Calculated properties

intermetallic Hf5MnRh4 [P4/mmm, no. 123]
functional: DFT-HSE06
remark: doubtful
electronic DOS in a window of about ±0.2 eV centered on the Fermi energy: 0.444 states/eV per atom

Co3Ni [P-6m2], at 16 GPa
functional: AM05
electronic DOS in a window of about ±0.2 eV centered on the Fermi energy: 0.943 states/eV per atom
mean carrier speed at the Fermi energy: 3.069 10⁵ m/s
DOS spin polarization near E_F: -62.37 %
largest atomic spin magnetic moment: 1.531 μ_B

Al2As3B3Sb2 [Imm2, no. 44], uniaxial [010] strain of +2%
functional: DFT-PBEsol
electronic DOS in a window of about ±0.2 eV centered on the Fermi energy: 0.222 states/eV per atom
strain energy: 2.202 meV atom⁻¹
longitudinal stress in uniaxial tension (+) or compression (−): 1.740 GPa

Li [I4/mmm]
functional: WC
electronic DOS in a window of about ±0.2 eV centered on the Fermi energy: 0.496 states/eV per atom
mean carrier speed at the Fermi energy: 7.992 10⁵ m/s

Mo3Se4 [R-3m]
functional: optB86b-vdW
remark: not the ground state; doubtful: a missing or small moment may come from starting with too little spin, or none
electronic DOS in a window of about ±0.2 eV centered on the Fermi energy: 1.403 states/eV per atom
DOS spin polarization near E_F: -2.49 %
largest atomic spin magnetic moment: 0.378 μ_B

lanthanum rhodium telluride (La3RhTe2) [I4/mmm, no. 139]
functional: HSEsol+SOC
electronic DOS in a window of about ±0.2 eV centered on the Fermi energy: 0.544 states/eV per atom

intermetallic W6PtAl [P4/mmm, no. 123], lattice parameters set to W6PtNi values
functional: DFT-PBEsol
electronic DOS in a window of about ±0.2 eV centered on the Fermi energy: 0.540 states/eV per atom

cubic FeO3Sr, (001) in-plane biaxial strain of +2%, no out-of-plane cell relaxation
functional: DFT-r2SCAN
electronic DOS in a window of about ±0.2 eV centered on the Fermi energy: 0.144 states/eV per atom
DOS spin polarization near E_F: 40.86 %
largest atomic spin magnetic moment: 3.438 μ_B
mean in-plane stress (negative in compression): 6.860 GPa
experimental value: unstrained FeO3Sr (perovskite, Pm-3m): ordered moment 2.7 μB (for Fe, 77 K, helical spin structure)